Computed values

formula; case; functional; remark; result
gaseous WO2(OMe); name: methoxodioxotungsten; binary-encounter-Bethe (BEB) theory on G0W0 levels//ωB97X-D3(BJ); not checked against measurements; "total electron-impact ionization cross section at 70 eV 12.2 Å²; total electron-impact ionization cross section at 100 eV 12.3 Å²; total electron-impact ionization cross section at 200 eV 10.3 Å²; total electron-impact ionization cross section at 500 eV 6.36 Å²; total electron-impact ionization cross section at 1000 eV 3.93 Å²"
amorphous gallium zinc oxide with an atomic Ga:Zn ratio of 1:5; O atom (bonded to 1 Ga and 3 Zn at 1.89 to 2.08 Å), quenched, defect-free, sample ID 6; HSE06 on r²SCAN geometries; "such values missed their lab check; a learned potential made the glass"; quadrupole coupling C_Q of ¹⁷O 2.12 MHz